According to r²SCAN, ZnLaCsTe₃ (space group Cmcm, orthorhombic) has a r2SCAN-calculated ε_inf of 5.83.
According to r²SCAN, KCsCl₂F₂ (space group I4mm, tetragonal) has a r2SCAN-calculated ε_inf of 2.50.
According to r²SCAN, ZrSn(BO3)2 (space group R-3) has a r2SCAN-calculated ε_inf of 4.25.
According to r²SCAN, Cd2ZnTeO6 (space group R3) has a r2SCAN-calculated ε_inf of 4.29.
At the r²SCAN level, InRbSi₂S₆ (space group I4/mcm, tetragonal) shows a r2SCAN-calculated ε_inf of 3.77.
At the r²SCAN level, rhombohedral perovskite CsGeCl₃ shows a r2SCAN-calculated ε_inf of 3.91.
At the r²SCAN level, MgCu₂S₂ (space group P3̄m1, trigonal) shows a r2SCAN-calculated ε_inf of 7.46.
At the r²SCAN level, LaAlO3 (space group Imma) shows a r2SCAN-calculated ε_inf of 4.40. In the lab, LaAlO3 (phase not stated) shows an electronic permittivity of 4.
At the r²SCAN level, Ba₃Tl₂I₈ (space group P1, triclinic) shows a r2SCAN-calculated ε_inf of 4.32.
At the r²SCAN level, NaSi₂P₃ (space group Cmc2₁, orthorhombic) shows a r2SCAN-calculated ε_inf of 8.99.
At the r²SCAN level, HgBi₂Se₂Cl₄ (space group C2/m, monoclinic) shows a r2SCAN-calculated ε_inf of 6.25.
According to r²SCAN, Sn₅PbN₈ (space group F4̄3m, cubic) has a r2SCAN-calculated ε_inf of 8.40.